DFT results

Compound	Space group	System	Functional	Mean electron effective mass [m_e]
orthorhombic perovskite strontium zirconate	Pnma	-	RPBE	0.67
Ag4FCl3	P4/mmm	-1% biaxial strain in the (110) plane	GGA-PBEsol	0.28
paraelectric lithium niobate	-	at 8 GPa	GGA-PBEsol	0.59
Ta2O5 (tantalum pentoxide)	Pmm2	-1.5% uniaxial strain along [010]	optB88-vdW	0.61